According to r2SCAN+D4, trigonal BiGeTe3 (space group P-31m) has an energy of formation of -0.19 eV per atom.
According to r²SCAN, cubic Sc4PtCd (space group F-43m) has an energy of formation of -0.64 eV per atom.